First-principles data

chalcopyrite CaGeN2 by strained cells' levels (r²SCAN, without spin-orbit coupling) -> deformation potential constant E_1 for electrons 5.1 eV
Li2InAlSe4 (#82) by strained cells' levels (r²SCAN, without spin-orbit coupling) -> deformation potential constant E_1 for electrons 2.2 eV
SrP3 (#12) by strained cells' levels (r²SCAN, without spin-orbit coupling) -> deformation potential constant E_1 for electrons 2.9 eV
ZnSiAs2 (P-4m2) by strained cells' levels (r²SCAN, without spin-orbit coupling) -> deformation potential constant E_1 for electrons 4.7 eV